Task: estimate the r²SCAN result for the O3 Ru1 Y1(001) surface [Pnma, orthorhombic] (10.2-Å-thick slab) (remark: doubtful: a missing or small moment may come from starting with too little spin, or none).
Answer: largest spin moment on one atom 0.773 μB

Task: estimate the LDA result for Al2 Te5 [I4/m, tetragonal].
Answer: volume 29 Å³/atom